First-principles data

| Formula | Space group | Theory | Result |
|---|---|---|---|
| RbNaLi2S2 | P4mm | PET-OMat-S (machine-learned potential) | softest optical mode frequency at q = 0 (negative if unstable) 79.46 cm^-1; average lattice thermal conductivity at room temperature 1.643 W/m·K; basal-plane (⊥ c) lattice thermal conductivity at room temperature 2.043 W/m·K; c-axis κ$_{lat}$ at room temperature 0.842 W/m·K; Tr(κ$_{L}$)/3 at room temperature with zero isotopic mass variance 1.652 W/m·K |
| RhAu2Zn3 | P4/mmm | GGA-PBEsol | softest optical mode frequency at q = 0 (negative if unstable) 54.17 cm^-1; phonon resistivity ρ$_{ph}$ perpendicular to c at room temperature 8.598 μΩ·cm; c-axis resistivity due to electron-phonon scattering at room temperature 8.274 μΩ·cm; electron-phonon coupling strength λ 0.296; electronic mean free path ℓ at room temperature 14.94 nm |